{"formula": "Y5Ge3 on GaSb(001)", "xc": "r2SCAN with HSE06 band edges", "remark": "this method failed its lab check", "Schottky barrier to the conduction band [eV]": 0.14, "Schottky barrier to the valence band [eV]": 0.40}
{"formula": "a-Lu₀.₈Al₀.₂O₁.₅ on GaN", "xc": "r2SCAN with hybrid band edges", "remark": "a learned potential made the glass; this method failed a lab check: barrier for electrons", "ΔEc (Lu₀.₈Al₀.₂O₁.₅ relative to GaN) [eV]": 1.305}
{"formula": "Pm-3m LaB6(111) on Fd-3m Si(111)", "xc": "r2SCAN+rVV10 with HSE06 band edges", "remark": "this method failed a lab check: a barrier's change between two metals on one substrate", "Schottky barrier to the conduction band [eV]": 0.50, "Schottky barrier to the valence band [eV]": 0.62}
{"formula": "V₂B₃–Ga₂AsSb (001) interface", "xc": "r2SCAN with HSE06 band edges", "remark": "this method failed its lab check", "Schottky barrier to the conduction band [eV]": 0.05, "Schottky barrier to the valence band [eV]": 0.36}
{"formula": "Nb3Sb on α-Ga2O3(11-20)", "xc": "r2SCAN with HSE06 band edges", "remark": "this method failed its lab check", "Schottky barrier to the conduction band [eV]": 0.43, "Schottky barrier to the valence band [eV]": 4.19}
{"formula": "tetragonal Mo₅Ge₃ (110)/cubic Si (111) Schottky contact", "xc": "r2SCAN+rVV10 with HSE06 band edges", "remark": "this method failed a lab check: a barrier's change between two metals on one substrate", "Schottky barrier to the conduction band [eV]": 0.44, "Schottky barrier to the valence band [eV]": 0.68}
{"formula": "hexagonal BaAg₅ (112̄1)/orthorhombic Pb₃O₄ (100) Schottky contact", "xc": "r2SCAN+rVV10 with HSE06 band edges", "remark": "this method failed a lab check: a barrier's change between two metals on one substrate", "Schottky barrier to the conduction band [eV]": -0.05, "Schottky barrier to the valence band [eV]": 1.79}
{"formula": "CuAl–InP (001) interface", "xc": "r2SCAN with HSE06 band edges", "remark": "this method failed its lab check", "Schottky barrier to the conduction band [eV]": 0.21, "Schottky barrier to the valence band [eV]": 1.12}